Calculated properties

TiSiO4 [Cmmm, orthorhombic], lattice fixed to that of SnSiO4 by PBEsol+U -> conduction-band effective mass 0.88 m0